Calculated properties

compound  symmetry  case  functional  remark  ΔHf [eV atom⁻¹]  experiment
Eu4IrCd  F-43m  -  PBE+U  -  -0.29  -
ordered BaZr0.5Hf0.5O3  No. 225  -  MACE-MPA-0 (machine-learned potential)  -  -3.45  -
ordered NbWS2Te1.5Se0.5  -  isolated sheet  DFT-PBEsol  -  -0.64  -
TaMo3SeTe7  -  isolated sheet  rev-vdW-DF2  -  -0.21  -
Mg4MnRh  P6222  -  DFT-PBE  -  -0.11  -
ordered CdS0.5Se0.5  -  isolated sheet  PET-OMat-S (machine-learned potential)  -  -0.40  -
ε-tantalum(III) nitride  No. 189  -  PW91  doubtful: it includes the strain energy of another functional's geometry  -1.19  TaN (hexagonal): formation enthalpy -251 kJ/mol (298 K)
BeMg3Hg3S7  No. 160  -  SevenNet-0 (machine-learned potential)  -  -0.73  -
collapsed tetragonal calcium iron arsenide  No. 139  -  DFT-PBEsol  -  -0.60  -
MgHg2PAs  P3m1  -  PET-MAD-S 1.6 (machine-learned potential)  -  0.02  -
triberyllium diphosphide (Be3P2)  No. 206  -  MACE-MPA-0 (machine-learned potential)  -  -0.25  -
CaLa2Se4  No. 122  -  DFT-r2SCAN  -  -2.33  -
Fe3CoB4  Imm2  -  AM05  doubtful: it includes the strain energy of another functional's geometry  -0.45  -
RbFeTiO4  No. 44  -  PBE+U  -  -2.57  -
indium gallium zinc oxide (InGaZnO4)  No. 160  -  DFT-PBE  -  -1.63  -
SrPbSn2O6  No. 123  -  DFT-r2SCAN  -  -2.00  -